First-principles data

Within LDA (VWN), UPtPb (space group P6̄2m) is found to have a calculated energy band gap of 0.00 eV.